Calculated properties

Sc2Ni12As7 (P-6, No. 174) by r2SCAN => average volume per atom 13.1 Å3/atom